First-principles data

HSE06 gives a complex of lithium replacing gallium and phosphorus replacing nitrogen in hexagonal gallium mononitride (charge -1, spin 1/2, about C3v symmetry, nucleus: Ga with 4 N at 1.94 to 1.95 Å, 4.72 Å from the atom with the most spin, mean of 6 alike) (remark: the isotropic part lacks core polarization) a gallium-69 hyperfine parameter along the principal axis of weakest coupling of -2.97 MHz, a ⁶⁹Ga A-tensor eigenvalue of intermediate magnitude of -4.74 MHz and a ⁶⁹Ga A-tensor eigenvalue of largest magnitude of -5.03 MHz.